First-principles data

C6H4N2O4 (P21/c, #14), at 1.5 GPa by HSE06+D3 (remark: doubtful) → orientationally averaged effective hole mass (harmonic average) 2.863 mₑ
Ga2Al2PAs3 (P3m1, #156), +2% uniaxial strain along [0001], other dimensions held by PBEsol → orientationally averaged effective hole mass (harmonic average) 0.171 mₑ, energy relative to the unstrained structure 4.194 meV per atom, applied uniaxial stress (σ > 0 for tension) 2.993 GPa
AgAlTe2 (I-42d) by r2SCAN-L → orientationally averaged effective hole mass (harmonic average) 0.339 mₑ
C14H12O8S4 (P-1, #2), +1.2% uniaxial strain along [100] by LDA → orientationally averaged effective hole mass (harmonic average) 2.211 mₑ
Ba2MgS3 (P-3m1, #164) by PBEsol → orientationally averaged effective hole mass (harmonic average) 0.507 mₑ, G_Hill 22.52 GPa, VRH Young's modulus 59.16 GPa, single-crystal elastic constant C11 72.29 GPa, single-crystal elastic constant C12 42.98 GPa
Cd6S5Te (R3), -0.5% uniaxial strain along [1-100] by PBEsol → orientationally averaged effective hole mass (harmonic average) 0.305 mₑ, energy relative to the unstrained structure 0.131 meV per atom, applied uniaxial stress (σ > 0 for tension) -0.234 GPa
LaCuOS (P4/nmm, #129), on the lattice of LaCuOSe by PBEsol+U → orientationally averaged effective hole mass (harmonic average) 0.723 mₑ
Ga3Al2P4Sb (Imm2) by PBEsol (remark: doubtful) → orientationally averaged effective hole mass (harmonic average) 0.368 mₑ